Relaxed structures from a DFT study of Co substituting for Ni at the Σ7 (321)[-111] symmetric tilt grain boundary in CsCl-type NiAl

They can include metastable forms and reference structures, such as a clean host or a free molecule. Learned potentials proposed many of the starting structures, and made any amorphous part.

A slab (Al102CoNi101, net moment 1.2 μB), relaxed in r2SCAN with the first 30 atoms held:
204
Lattice="8.267 -6.1864 0 6.6136 6.1864 0 0 0 38.38" pbc="T T F"
Al 2.469 1.008 17.353
Al 7.429 1.008 17.353
Al 12.389 1.008 17.353
Ni 3.372 -1.266 17.664
Ni 8.333 -1.266 17.664
Ni 13.293 -1.266 17.664
Al 5.861 -1.213 17.665
Al 10.822 -1.213 17.665
Al 7.515 4.973 17.665
Ni 8.164 -5.253 17.869
Ni 4.858 0.933 17.869
Ni 9.818 0.933 17.869
Al 9.157 -3.253 18.703
Ni 6.627 -3.219 18.742
Al 5.85 2.933 18.703
Al 10.81 2.933 18.703
Ni 3.32 2.967 18.742
Ni 8.281 2.967 18.742
Ni 4.914 -1.077 19.807
Ni 9.875 -1.077 19.807
Al 2.439 -1.022 19.806
Al 7.399 -1.022 19.806
Al 12.36 -1.022 19.806
Ni 6.568 5.109 19.807
Al 7.417 -4.951 20.29
Al 4.11 1.235 20.29
Al 9.071 1.235 20.29
Ni 1.628 1.28 20.394
Ni 6.588 1.28 20.394
Ni 11.548 1.28 20.394
Al 2.547 0.942 6.488
Al 7.507 0.942 6.488
Al 12.467 0.942 6.488
Ni 8.288 -5.304 6.647
Ni 4.981 0.882 6.647
Ni 9.942 0.882 6.647
Al 5.889 -1.258 7.114
Al 10.849 -1.258 7.114
Al 7.542 4.928 7.114
Ni 3.404 -1.18 7.312
Ni 8.364 -1.18 7.312
Ni 13.324 -1.18 7.312
Al 9.19 -3.423 7.82
Al 5.883 2.764 7.82
Al 10.843 2.764 7.82
Ni 6.741 -3.414 7.937
Ni 3.434 2.773 7.937
Ni 8.394 2.773 7.937
Al 4.209 0.54 8.791
Al 9.169 0.54 8.791
Al 14.129 0.54 8.791
Ni 1.72 0.552 8.776
Ni 6.681 0.552 8.776
Ni 11.641 0.552 8.775
Al 2.572 -1.678 9.488
Ni 5.06 -1.709 9.463
Al 7.532 -1.678 9.488
Ni 10.02 -1.709 9.463
Al 12.492 -1.678 9.488
Ni 6.713 4.478 9.463
Al 5.896 -3.881 10.235
Al 2.589 2.306 10.235
Al 7.55 2.306 10.235
Ni 8.391 -3.88 10.258
Ni 5.084 2.307 10.258
Ni 10.044 2.307 10.258
Al 0.908 0.079 11.031
Ni 3.385 0.08 11.031
Al 5.868 0.079 11.031
Ni 8.345 0.08 11.031
Al 10.828 0.079 11.031
Ni 13.306 0.08 11.031
Al 4.229 -2.115 11.799
Ni 6.705 -2.13 11.772
Al 9.189 -2.115 11.799
Ni 11.665 -2.13 11.772
Al 5.882 4.072 11.799
Ni 8.358 4.057 11.773
Ni 9.999 -4.317 12.544
Ni 6.692 1.87 12.544
Ni 11.653 1.87 12.544
Al 7.527 -4.331 12.554
Al 4.22 1.856 12.554
Al 9.181 1.856 12.554
Al 2.592 -0.36 13.29
Al 7.552 -0.36 13.29
Al 12.512 -0.36 13.29
Ni 5.08 -0.337 13.335
Ni 10.04 -0.337 13.335
Ni 6.733 5.85 13.335
Al 5.885 -2.558 14.078
Ni 8.365 -2.602 14.127
Al 10.845 -2.558 14.078
Ni 5.058 3.584 14.127
Al 7.538 3.628 14.078
Ni 10.018 3.584 14.127
Ni 6.634 -4.76 14.834
Ni 3.327 1.426 14.834
Ni 8.287 1.426 14.834
Al 9.156 -4.796 14.897
Al 5.85 1.39 14.897
Al 10.81 1.39 14.897
Ni 1.854 -0.791 15.54
Ni 6.814 -0.791 15.54
Ni 11.775 -0.791 15.539
Al 4.277 -0.73 15.574
Al 9.237 -0.73 15.574
Al 5.93 5.457 15.574
Ni 5.027 -3.039 16.346
Ni 9.987 -3.039 16.346
Ni 6.68 3.148 16.346
Al 7.508 -3.149 16.428
Al 4.201 3.037 16.428
Al 9.162 3.037 16.428
Al 4.008 -2.75 21.327
Ni 6.446 -2.78 21.261
Al 8.968 -2.751 21.327
Ni 11.406 -2.781 21.261
Al 5.661 3.436 21.326
Ni 8.099 3.406 21.259
Al 0.785 -0.502 21.992
Ni 3.281 -0.478 21.968
Al 5.745 -0.502 21.992
Ni 8.242 -0.48 21.966
Al 10.705 -0.502 21.992
Ni 13.201 -0.478 21.967
Ni 8.153 -4.515 22.728
Ni 4.846 1.672 22.726
Ni 9.805 1.672 22.728
Al 2.381 1.669 22.753
Al 7.34 1.668 22.75
Al 12.301 1.669 22.753
Ni 4.889 -2.284 23.544
Al 7.352 -2.287 23.516
Ni 9.849 -2.286 23.545
Al 12.312 -2.287 23.516
Ni 6.543 3.901 23.541
Al 9.006 3.9 23.514
Ni 1.588 -0.085 24.286
Al 4.059 -0.077 24.296
Ni 6.547 -0.086 24.286
Al 9.019 -0.08 24.292
Ni 11.508 -0.087 24.288
Al 13.979 -0.079 24.295
Al 8.998 -4.068 25.039
Al 5.691 2.119 25.035
Ni 8.174 2.122 25.048
Al 10.652 2.119 25.035
Ni 6.522 -4.062 25.053
Ni 3.213 2.128 25.054
Ni 3.229 -1.85 25.813
Al 5.71 -1.844 25.833
Ni 8.191 -1.849 25.815
Al 10.67 -1.845 25.835
Ni 4.882 4.337 25.815
Al 7.363 4.341 25.827
Ni 8.175 -5.825 26.609
Al 2.394 0.363 26.587
Ni 4.866 0.366 26.611
Al 7.353 0.36 26.587
Ni 9.825 0.361 26.602
Al 12.313 0.359 26.588
Ni 4.843 -3.62 27.324
Al 7.334 -3.622 27.339
Ni 9.806 -3.617 27.33
Al 4.03 2.57 27.343
Ni 6.502 2.566 27.32
Al 8.989 2.566 27.335
Al 4.059 -1.398 28.136
Ni 6.556 -1.401 28.137
Al 9.02 -1.4 28.139
Ni 11.509 -1.401 28.145
Al 5.712 4.785 28.135
Ni 8.203 4.786 28.122
Al 9.004 -5.381 28.895
Ni 3.228 0.784 28.9
Al 5.696 0.808 28.887
Ni 8.186 0.779 28.901
Al 10.654 0.807 28.88
Ni 13.142 0.77 28.901
Al 5.674 -3.171 29.577
Ni 8.147 -3.155 29.593
Al 10.631 -3.178 29.598
Ni 4.845 3.041 29.607
Al 7.329 3.019 29.574
Ni 9.801 3.031 29.593
Ni 4.909 -0.938 30.439
Ni 9.868 -0.929 30.441
Ni 6.553 5.24 30.437
Al 2.399 -0.944 30.533
Al 7.355 -0.938 30.552
Al 12.316 -0.942 30.559
Co 1.551 1.286 31.106
Ni 6.529 1.305 31.057
Ni 11.483 1.296 31.054
Al 7.349 -4.963 31.256
Al 4.052 1.224 31.259
Al 9.011 1.222 31.259
Ni 6.444 -2.821 31.722
Ni 11.413 -2.813 31.748
Ni 8.107 3.364 31.72
Al 4.015 -2.768 31.883
Al 8.971 -2.753 31.883
Al 5.672 3.42 31.899

A slab (Al102CoNi101, net moment 1.3 μB), relaxed in r2SCAN with the first 30 atoms held:
204
Lattice="8.267 -6.1864 0 6.6136 6.1864 0 0 0 38.38" pbc="T T F"
Al 2.469 1.008 17.353
Al 7.429 1.008 17.353
Al 12.389 1.008 17.353
Ni 3.372 -1.266 17.664
Ni 8.333 -1.266 17.664
Ni 13.293 -1.266 17.664
Al 5.861 -1.213 17.665
Al 10.822 -1.213 17.665
Al 7.515 4.973 17.665
Ni 8.164 -5.253 17.869
Ni 4.858 0.933 17.869
Ni 9.818 0.933 17.869
Al 9.157 -3.253 18.703
Ni 6.627 -3.219 18.742
Al 5.85 2.933 18.703
Al 10.81 2.933 18.703
Ni 3.32 2.967 18.742
Ni 8.281 2.967 18.742
Ni 4.914 -1.077 19.807
Ni 9.875 -1.077 19.807
Al 2.439 -1.022 19.806
Al 7.399 -1.022 19.806
Al 12.36 -1.022 19.806
Ni 6.568 5.109 19.807
Al 7.417 -4.951 20.29
Al 4.11 1.235 20.29
Al 9.071 1.235 20.29
Ni 1.628 1.28 20.394
Ni 6.588 1.28 20.394
Ni 11.548 1.28 20.394
Al 2.506 0.942 6.485
Al 7.51 0.934 6.476
Al 12.465 0.937 6.491
Co 4.968 0.902 6.554
Ni 9.947 0.879 6.649
Ni 8.277 -5.308 6.653
Al 5.898 -1.253 7.121
Al 10.85 -1.262 7.116
Al 7.54 4.923 7.117
Ni 3.407 -1.18 7.302
Ni 8.37 -1.182 7.314
Ni 13.326 -1.188 7.315
Al 9.184 -3.426 7.827
Al 10.844 2.764 7.819
Ni 6.736 -3.416 7.942
Ni 3.433 2.767 7.929
Al 5.888 2.758 7.853
Ni 8.396 2.769 7.934
Al 4.215 0.543 8.771
Al 9.17 0.538 8.79
Al 14.128 0.537 8.796
Ni 1.72 0.552 8.78
Ni 6.687 0.558 8.786
Ni 11.642 0.551 8.78
Al 2.572 -1.678 9.481
Ni 5.06 -1.708 9.463
Al 7.532 -1.678 9.489
Ni 10.023 -1.713 9.464
Al 12.491 -1.681 9.488
Ni 6.714 4.479 9.472
Al 5.896 -3.881 10.237
Al 2.589 2.304 10.232
Al 7.552 2.307 10.24
Ni 8.389 -3.878 10.262
Ni 5.082 2.303 10.267
Ni 10.046 2.309 10.257
Al 0.907 0.081 11.034
Ni 3.387 0.08 11.022
Al 5.867 0.077 11.032
Ni 8.343 0.081 11.028
Al 10.827 0.078 11.031
Ni 13.303 0.079 11.033
Al 4.228 -2.114 11.797
Ni 6.705 -2.132 11.775
Al 9.188 -2.114 11.799
Ni 11.664 -2.132 11.771
Al 5.881 4.072 11.802
Ni 8.359 4.058 11.77
Ni 9.998 -4.316 12.544
Ni 6.69 1.871 12.548
Ni 11.651 1.87 12.544
Al 7.526 -4.332 12.555
Al 4.218 1.854 12.556
Al 9.179 1.857 12.553
Al 2.592 -0.36 13.288
Al 7.551 -0.36 13.29
Al 12.51 -0.361 13.291
Ni 5.079 -0.338 13.335
Ni 10.036 -0.335 13.331
Ni 6.733 5.851 13.337
Al 5.884 -2.558 14.079
Ni 8.363 -2.602 14.127
Al 10.844 -2.557 14.078
Ni 5.057 3.584 14.128
Al 7.538 3.629 14.078
Ni 10.018 3.585 14.126
Ni 6.634 -4.76 14.835
Ni 3.326 1.426 14.835
Ni 8.286 1.427 14.835
Al 9.156 -4.796 14.897
Al 5.848 1.389 14.898
Al 10.809 1.39 14.896
Ni 1.854 -0.79 15.539
Ni 6.815 -0.791 15.54
Ni 11.775 -0.791 15.541
Al 4.276 -0.731 15.574
Al 9.237 -0.73 15.573
Al 5.93 5.457 15.575
Ni 5.026 -3.039 16.346
Ni 9.987 -3.038 16.346
Ni 6.68 3.147 16.347
Al 7.508 -3.149 16.429
Al 4.201 3.037 16.428
Al 9.162 3.038 16.428
Al 4.008 -2.751 21.327
Ni 6.446 -2.78 21.26
Al 8.968 -2.751 21.327
Ni 11.406 -2.78 21.26
Al 5.662 3.436 21.327
Ni 8.099 3.406 21.26
Al 0.785 -0.502 21.992
Ni 3.281 -0.479 21.967
Al 5.745 -0.502 21.992
Ni 8.242 -0.479 21.967
Al 10.706 -0.502 21.992
Ni 13.202 -0.479 21.967
Ni 8.153 -4.515 22.727
Ni 4.846 1.671 22.727
Ni 9.807 1.671 22.727
Al 2.382 1.669 22.752
Al 7.342 1.668 22.752
Al 12.302 1.669 22.752
Ni 4.891 -2.286 23.543
Al 7.354 -2.288 23.515
Ni 9.851 -2.286 23.543
Al 12.314 -2.288 23.515
Ni 6.544 3.9 23.543
Al 9.007 3.899 23.515
Ni 1.59 -0.087 24.286
Al 4.061 -0.08 24.293
Ni 6.55 -0.087 24.286
Al 9.021 -0.08 24.293
Ni 11.51 -0.087 24.286
Al 13.981 -0.08 24.293
Al 9 -4.068 25.035
Al 5.693 2.118 25.035
Al 10.653 2.118 25.035
Ni 6.523 -4.063 25.052
Ni 3.216 2.123 25.052
Ni 8.176 2.123 25.052
Ni 3.231 -1.849 25.814
Al 5.712 -1.846 25.832
Ni 8.191 -1.849 25.814
Al 10.672 -1.846 25.832
Ni 4.884 4.337 25.814
Al 7.365 4.34 25.832
Ni 8.176 -5.825 26.602
Al 2.396 0.36 26.588
Ni 4.869 0.362 26.602
Al 7.356 0.36 26.588
Ni 9.829 0.362 26.602
Al 12.316 0.36 26.588
Ni 4.846 -3.621 27.323
Al 7.336 -3.621 27.339
Ni 9.806 -3.622 27.323
Al 4.029 2.566 27.339
Ni 6.499 2.565 27.323
Al 8.99 2.566 27.339
Al 4.061 -1.401 28.136
Ni 6.554 -1.397 28.135
Al 9.021 -1.401 28.136
Ni 11.514 -1.397 28.135
Al 5.715 4.785 28.136
Ni 8.207 4.789 28.135
Al 9.004 -5.382 28.884
Ni 3.228 0.773 28.905
Al 5.697 0.805 28.884
Ni 8.189 0.773 28.905
Al 10.658 0.805 28.884
Ni 13.149 0.773 28.905
Al 5.677 -3.171 29.576
Ni 8.15 -3.156 29.598
Al 10.637 -3.171 29.576
Ni 4.844 3.03 29.598
Al 7.331 3.016 29.576
Ni 9.804 3.03 29.598
Ni 4.91 -0.939 30.438
Ni 9.87 -0.939 30.438
Ni 6.563 5.247 30.438
Al 2.399 -0.943 30.556
Al 7.359 -0.943 30.556
Al 12.319 -0.943 30.556
Ni 1.573 1.298 31.058
Ni 6.533 1.298 31.058
Ni 11.493 1.298 31.057
Al 7.365 -4.97 31.259
Al 4.058 1.216 31.259
Al 9.019 1.216 31.259
Ni 6.456 -2.83 31.721
Ni 11.416 -2.83 31.721
Ni 8.109 3.356 31.721
Al 4.021 -2.767 31.886
Al 8.982 -2.767 31.886
Al 5.675 3.419 31.886
